an independent-particle absorption spectrum (r2SCAN+D4, shifted to HSE06's gap) gives monoclinic Ti₂HfSe₂S₄ (Cm) (remark: by direct transitions alone, 0.22 eV above the indirect gap) a photon energy at which absorption reaches 1 per μm of 0.86 eV.

r2SCAN with independent particles and HSE06's gap, where absorption reaches 1 per μm predicts that tetragonal MgBa₃Te₂F₄ (I4̄m2) (remark: 0.74 eV above the gap) has a photon energy at which absorption reaches 1 per μm of 3.96 eV.

an independent-particle absorption spectrum (r2SCAN, shifted to G0W0's gap) predicts that Ba2TiSnO6 (Amm2) (remark: by direct transitions alone, 0.53 eV above the indirect gap) has a photon energy at which absorption reaches 1 per μm of 4.67 eV.

r2SCAN with independent particles and G0W0's gap, where absorption reaches 1 per μm predicts that rhombohedral Ge₂TeSe (R3m) (remark: by direct transitions alone, 0.54 eV above the indirect gap) has a photon energy at which absorption reaches 1 per μm of 1.09 eV.

r2SCAN with independent particles and HSE06's gap, where absorption reaches 1 per μm gives orthorhombic rubidium tribromide (Pnnm) (remark: by direct transitions alone, 0.19 eV above the indirect gap) a photon energy at which absorption reaches 1 per μm of 3.56 eV.

r2SCAN with independent particles and G0W0's gap, where absorption reaches 1 per μm predicts that HfZrO2Se2 (R3) (gap: G0W0, wavelength: 589, thickness: 500) (remark: by direct transitions alone, 0.46 eV above the indirect gap) has a photon energy at which absorption reaches 1 per μm of 3.85 eV.

an independent-particle absorption spectrum (r2SCAN, shifted to HSE06's gap) gives orthorhombic AuLiNa₂Se₂ (Ibam) (remark: by direct transitions alone, 0.60 eV above the indirect gap) a photon energy at which absorption reaches 1 per μm of 3.65 eV.

r2SCAN with independent particles and HSE06's gap, where absorption reaches 1 per μm gives rhombohedral potassium cyanate (R3̄m) (gap: HSE06, wavelength: 532, thickness: 500) (remark: 0.93 eV above the gap) a photon energy at which absorption reaches 1 per μm of 6.62 eV.

r2SCAN with independent particles and r2SCAN's gap, where absorption reaches 1 per μm predicts that orthorhombic AsSeI (Pmn2₁) (gap: own, wavelength: 589, thickness: 500) (remark: by direct transitions alone, 0.19 eV above the indirect gap) has a photon energy at which absorption reaches 1 per μm of 1.38 eV.

r2SCAN+rVV10 with independent particles and HSE06's gap, where absorption reaches 1 per μm gives BaP2 (P21/c) (remark: 0.38 eV above the gap) a photon energy at which absorption reaches 1 per μm of 1.51 eV.

r2SCAN with independent particles and r2SCAN's gap, where absorption reaches 1 per μm gives zircon-type BVO (gap: own, wavelength: 589, thickness: 500) a photon energy at which absorption reaches 1 per μm of 2.87 eV.

r2SCAN+rVV10 with independent particles and HSE06's gap, where absorption reaches 1 per μm gives In2Sn17 (C2) (remark: by direct transitions alone, 0.37 eV above the indirect gap) a photon energy at which absorption reaches 1 per μm of 1.11 eV.

r2SCAN with independent particles and HSE06's gap, where absorption reaches 1 per μm predicts that rhombohedral WSn₂MgO₆ (R3) (remark: by direct transitions alone, 0.74 eV above the indirect gap) has a photon energy at which absorption reaches 1 per μm of 2.76 eV.

r2SCAN with independent particles and HSE06's gap, where absorption reaches 1 per μm predicts that CaZnTi2O6 (P42/nmc) (remark: 0.31 eV above the gap) has a photon energy at which absorption reaches 1 per μm of 3.77 eV.

an independent-particle absorption spectrum (r2SCAN, shifted to HSE06's gap) gives cubic ZrIn₂Br₆ (Fm3̄m) (remark: by direct transitions alone, 0.33 eV above the indirect gap) a photon energy at which absorption reaches 1 per μm of 3.79 eV.

r2SCAN with independent particles and r2SCAN's gap, where absorption reaches 1 per μm gives tetragonal ZnCdGe₂As₄ (I4̄) a photon energy at which absorption reaches 1 per μm of 0.53 eV.

r2SCAN with independent particles and HSE06's gap, where absorption reaches 1 per μm predicts that ilmenite NaSbO3 (R-3) (gap: HSE06, wavelength: 589, thickness: 500) (remark: by direct transitions alone, 0.41 eV above the indirect gap) has a photon energy at which absorption reaches 1 per μm of 5.10 eV.

r2SCAN+rVV10 with independent particles and r2SCAN+rVV10's gap, where absorption reaches 1 per μm predicts that InAlSe2 (R3m) (remark: by direct transitions alone, 0.48 eV above the indirect gap) has a photon energy at which absorption reaches 1 per μm of 1.90 eV.

an independent-particle absorption spectrum (r2SCAN, shifted to HSE06's gap) predicts that orthorhombic SrGeTeS (Pmn2₁) (remark: by direct transitions alone, 0.03 eV above the indirect gap) has a photon energy at which absorption reaches 1 per μm of 1.30 eV.

an independent-particle absorption spectrum (r2SCAN+D4, shifted to HSE06's gap) predicts that monoclinic W₂O₅Cl₂ (C2/m) (remark: by direct transitions alone, 0.14 eV above the indirect gap) has a photon energy at which absorption reaches 1 per μm of 3.36 eV.

r2SCAN with independent particles and HSE06's gap, where absorption reaches 1 per μm gives triclinic BaP₈ (P1̄) (gap: HSE06, wavelength: 589, thickness: 500) (remark: by direct transitions alone, 0.54 eV above the indirect gap) a photon energy at which absorption reaches 1 per μm of 1.16 eV.

r2SCAN+rVV10 with independent particles and HSE06's gap, where absorption reaches 1 per μm gives orthorhombic tetraindium tritelluride (Pnnm) a photon energy at which absorption reaches 1 per μm of 0.51 eV.

r2SCAN with independent particles and G0W0's gap, where absorption reaches 1 per μm gives monoclinic RbB₅C (Pm) (gap: G0W0, wavelength: 1550, thickness: 500) (remark: 1.08 eV above the gap) a photon energy at which absorption reaches 1 per μm of 3.28 eV.

r2SCAN with independent particles and HSE06's gap, where absorption reaches 1 per μm gives tetragonal UBa₂O₂Br₂F₄ (I4/mmm) (gap: HSE06, wavelength: 318, thickness: 500) a photon energy at which absorption reaches 1 per μm of 3.83 eV.